Calculated properties

CaLuRh₂ in P4/mmm, tetragonal was studied in r2SCAN meta-GGA, where its V/N equals 19.1 Å³/atom.